Computed values

Task: estimate the r2SCAN+rVV10 result for a surface O atom (bonded to 3 Zn, and to In of the adsorbate; level with the adsorbate-free surface's top heavy atom) beside the adsorbed product of the step O-H* + InMe2(dmp) → O-InMe(dmp)* + CH4 (dmp = 3-dimethylaminopropyl) on hydroxyl-covered wurtzite-type ZnO(0001) bearing 5.6 bridge-bonded OH groups per square nanometer (coverage = 0.92/nm2) (remark: the slab has an unscreened polarization field; the product may have lower forms).
Answer: shortest O–Zn bond length 2.03 Å, O-Zn bond length (max) 2.20 Å and oxygen–indium bond distance to the adsorbate 2.11 Å